MgAgCl3 (space group P21/m), (110) surface, 13.1 Å film | DFT-PBEsol | valence band maximum below the vacuum level: 6.71 eV
Si (100) surface (space group P21/m, monoclinic), 14.2 Å film, hydrogen-capped | DFT-HSE06 | calculated E_g: 1.45 eV; vs experiment: bulk Si (diamond structure, Fd-3m): band gap = 1.1 eV (0 K)
Ag5Se (space group P-62m, hexagonal), neutral missing Ag atom (next to 10 Ag and 2 Se), 36-atom cell | MS-PBEl | DOS near E_F (about ±0.4 eV): 0.203 states/eV per atom
ordered InP0.25As0.5Sb0.25 (space group P-4m2, tetragonal) | DFT-r2SCAN | unit-cell edge length a: 4.368 angstrom | unit cell dimension c: 12.30 angstrom
YTaN2 (010) surface (space group Pnma, orthorhombic), 8.0 Å film | DFT-PBEsol | specific surface energy: 2.24 J/m2
AgInSn3 (space group C2/m), (001) surface, 11.6 Å film | DFT-HSE06 | DOS near E_F (about ±0.2 eV): 0.337 states/eV per atom
TaWS3Te, Sb-for-Te substitution in a sheet, 1 in 6 | DFT-PBEsol | DOS near E_F (about ±0.4 eV): 0.486 states/eV per atom
Ag2CdSiS2Se2 (space group C2, monoclinic), Zn-for-Ag substitution, 1 in 8 | optB88-vdW (remark: doubtful: it includes the strain energy of another functional's geometry) | substitution energy: -0.04 eV
Y4Ga2N, slab model of the (001) surface, about 15 Å thick (on the ordered crystal's own axes) | DFT-r2SCAN | DOS near E_F (about ±0.2 eV): 0.478 states/eV per atom
Y4SnPTe2 (space group P2/m), S substituting for Te (site 1 of 2), 1 in 8 | rMS-RPBEl | substitution energy: -0.32 eV
AgSn2TeSe3 (space group R-3m, rhombohedral) | OFR2 | DOS near E_F (about ±0.4 eV): 0.425 states/eV per atom
Ga4Al2As5Sb (space group P1, triclinic), neutral Al antisite on the Ga site (site 2 of 4), 24-atom cell | DFT-HSE06 | calculated largest spacing between adjacent energy levels near the Fermi level: 1.322 eV | calculated energy gap between occupied and unoccupied states: 1.322 eV